DFT (PBE) gives Na6AuAgO4 [Cmmm] a bulk modulus B0 of 38 GPa.